Computed values

unsupported (010) nanosheet comprising 6 cationic layers of orthorhombic Pbcn-HfO2, reference cell for hkl: 4.9 × 5.7 × 5.2 Å, adsorbate loading per face: 1 H2O per 25 Å²
functional: r2SCAN+rVV10
remark: not checked against measurements; it may have no barrier to the lower form; sensitive to the arrangement of H; only metastable
absolute value of the vacuum-level discontinuity across the film: 0.00 eV
change in ionization potential relative to the bare film (from the bulk VBM, averaged over both surfaces): -0.57 eV

HfZrO4 (space group Pc), oxygen self-interstitial, net spin moment: 1 μB for charge +1, 0 μB for charge 0
functional: DFT-r2SCAN
remark: one charge is never the lowest (negative U)
mass-weighted displacement ΔQ between charge states +1 and 0: 2.34 amu^½ Å
largest shift in atomic position between the relaxed +1 and 0 charge states: 0.20 angstrom

zinc-blende GaP (space group F-43m), interstitial H, net spin 1 μB at charge 0 and 0 μB at charge -1, in a metastable form at charge 0
functional: DD-r2SCAN
remark: one charge is never the lowest (negative U)
charge-state transition level (0/−) referenced to the VBM: 0.77 eV
charge-state transition level (0/−) under the CBM: 1.58 eV

cleavage of the Si–O bond in the Hf silicate model cluster Si(OH)3-OHf(OH)3 by aqueous H3PO4, 1 M etchant, 3 more waters treated explicitly, associative channel
functional: ωB97M-V/SMD//B3LYP-D4
remark: this method missed its lab check; the metal has fewer neighbors than in many solids, so may react far more easily than its film; the metal may hold too few waters; forms with a further bridge, which can be much lower, were left out
Gibbs free energy barrier at 25 °C (largest rise from the reactants or any preceding minimum): 73.9 kJ mol⁻¹
log10 of the per-bond transition state theory rate in s⁻¹ at 25 °C in 1 M etchant: -0.1

HCOO(ads) on CO-precovered Ru(10-15) with a CO areal density of 8.9 × 10^14 cm⁻², surface cell area 1.35 nm²
functional: rev-vdW-DF2
remark: the search may have missed a lower arrangement of the layer
sum of net atomic Bader charges over the adsorbate: -0.55 e
ΔΦ (after minus before adsorption): -0.18 eV
maximum harmonic vibrational wavenumber of the adsorbate: 2969 1/cm

silylated α-cristobalite SiO2(101) (OSiMe3 coverage 2.4 nm⁻², OH coverage 2.4 nm⁻²), band of the Hf-Cl stretch of Cl bonded to Hf (2 modes per cell) at the reacting site after the step O-H* + HfCl4 → O-HfCl3* + HCl, cell area 1.6 nm²
functional: r2SCAN+rVV10
remark: such values missed their lab check in r2SCAN+rVV10; one of several forms of this termination; the product may have lower forms; less sure, as it couples to atoms that were held
intensity-weighted harmonic frequency ΣI_iω_i/ΣI_i: 385 1/cm
ν̃_harm with H replaced by ²H: 385 1/cm

Ga single atom on defective free-standing 1H-MoTe2 monolayer with one missing Mo atom
functional: RPBE on r2SCAN+rVV10 geometries
remark: the same calculation in r2SCAN+rVV10 missed its lab check
adsorption energy at the most stable site, relative to the isolated atom (positive = bound): 3.02 eV
most favorable site energy, adatom on the perfect sheet as reference: -2.26 eV

polar orthorhombic (Pca21) HfO2 with La on 3.12% of the cation sites, Y on 3.12% of the cation sites and compensating vacancies on 1.56% of the O sites, stress-free, one quasi-random Hf30LaYO63 cell
functional: DFT-r2SCAN
average low-frequency dielectric constant at constant strain: 22.1
ε11^S (static, a = long axis): 19.9
static dielectric tensor component ε22 at constant strain: 23.3
polar-axis (c) static dielectric constant, strain-clamped: 23.2

otherwise clean InAs(110), reaction Ga(CH3)2* → GaCH3* + CH3(g) (desorption of a radical) at a surface As atom, 1.57 nm² cell
functional: r2SCAN+rVV10
Ga-C bond length before breaking: 1.96 angstrom

clean β-Si3N4(0001) slab, band of the C-H stretch of CH3 bonded to Si (the lower in wavenumber of 2 such; one mode per cell) at the reacting site after the step SiMe3(NMe2) → SiMe3* + NMe2*, cell area 1.5 nm²
functional: r2SCAN+rVV10
remark: such values missed their lab check in r2SCAN+rVV10; the product may have lower forms
harmonic normal-mode frequency: 2992 1/cm
anharmonic vibrational frequency in the Morse approximation: 2865 1/cm
ν̃_harm with H replaced by ²H: 2161 1/cm

intermediate of the gas-phase reaction CoCp(CO)2 + Si(OCH3)(OSiH3)3 → Co(CH3O)(CO)2 + Si(OSiH3)3(cyclo[CHCHCHCHCH]), singlet, with both the old and the new bonds; second reactant: a molecular model of a methoxy group; surface modeled: silica
functional: ωB97X-D3(BJ)
Si-C bond distance (bond that forms during the reaction): 1.92 angstrom
bond order (Mayer) of the Si–C bond formed on going from reactants to products: 0.94

amorphous In-Ga oxide (In:Ga = 3:1), O atom (neighbours In at 2.03 Å (which has 4 O), In at 2.11 Å (5 O), In at 2.13 Å (6 O); 3.08 Å from the defect) at an O vacancy (charge +2; the missing O was bonded to 2 In and 1 Ga; nearest metals Ga at 2.0 Å, In at 2.5 Å, In at 3.0 Å, In at 3.2 Å and Ga at 3.4 Å)
functional: LAK on r2SCAN geometries
remark: such values missed their lab check; a learned potential made the glass; includes a lasting rearrangement of the glass; the sign means little, as η is near 1
¹⁷O quadrupole coupling constant (C_Q): -3.11 MHz
electric field gradient asymmetry parameter: 0.99

amorphous oxide with a metal composition of In:Ga:Zn = 2:1:1, nearest metal to an H on metal at an O vacancy holding two H (charge 0)
functional: r2SCAN ΔSCF
remark: not checked against measurements; a learned potential made the glass; some sites include a lasting rearrangement of the glass
In 3d BE shift vs. the defect-free film's In mean (average of 8 In sites): 0.20 eV
lowest In 3d binding energy shift among 8 In sites with respect to the In average in the defect-free film: -0.14 eV

bare Si0.5Ge0.5(100) in the p(2×2) buckled-dimer reconstruction, O atom (bonded to C) of intact adsorbed CO2, adsorbate coverage of 0.82 per nm²
functional: r2SCAN ΔSCF on r2SCAN+rVV10 geometries
remark: not checked against measurements; one random arrangement of the alloy
ΔBE_initial(O 1s) vs. O bonded to C in CO2(g): -1.95 eV

near-interface V_O, SiO2 on Si-strained Si0.75Ge0.25(001), 2.0 Å into the amorphous SiO2 from interface 1, total charge 0, reaction: Si-Si + HF → Si-F + H-Si
functional: r2SCAN + harmonic transition-state theory
remark: one path at one site in one model; may include a change elsewhere in the stack; only H's modes are counted; no tunnelling; not checked against measurements
forward-rate isotope ratio, H over D, at T = 125 °C: 4.2
forward-rate isotope ratio, H over D, at T = 400 °C: 2.5
reverse H/D kinetic isotope effect at 125 °C: 2.4
reverse H/D kinetic isotope effect at 400 °C: 1.8

RhSi (space group Pnma), chlorine in an interstitial position, competing low-energy geometry, Cl_Si plus the kicked-out Si in an off-lattice position, Cl coordination: 6 Rh + 1 Si, d(Cl–nearest ideal Si site) = 0.48 Å
functional: r2SCAN+rVV10 on rescaled r2SCAN geometries
remark: not checked against measurements
ΔE without ZPE vs. the lowest-energy r2SCAN site (Cl next to 4 Rh and 3 Si, host Si off-lattice): 0.05 eV